monoclinic CoSb2 (P21/c): theory against experiment

Band gap
- measured: 0.17 eV (thermal gap)
- calculated, PBEsol+DMFT: 0.00 eV
- calculated, r2SCAN+rVV10: 0.00 eV
- calculated, PBE: 0.00 eV
- calculated, PBEsol: 0.00 eV
- calculated, optPBE-vdW: 0.00 eV
- calculated, LDA: 0.00 eV
- calculated, HSE06: 0.00 eV
- calculated, r²SCAN: 0.00 eV

Formation energy
- measured: -54 kJ/mol, or -0.187 eV/atom (formation enthalpy, 298 K)
- measured: -13 kcal/mol, or -0.188 eV/atom (formation enthalpy, single crystal, 298 K)
- calculated, r2SCAN+rVV10: -0.114 eV/atom
- calculated, PBEsol: -0.233 eV/atom
- calculated, r²SCAN: -0.091 eV/atom
- calculated, PET-OMat-S (machine-learned potential): -0.162 eV/atom
- calculated, PBE: -0.171 eV/atom
- calculated, LDA: -0.151 eV/atom
- calculated, MACE-MPA-0 (machine-learned potential): -0.183 eV/atom

Density
- measured: 8.34 g/cm³ (300 K)
- measured: 8.37 g/cm³ (arsenopyrite, 298 K)
- calculated, PBE: 8.204 g/cm³
- calculated, r²SCAN: 8.34 g/cm³
- calculated, r2SCAN+rVV10: 8.44 g/cm³
- calculated, PBEsol: 8.564 g/cm³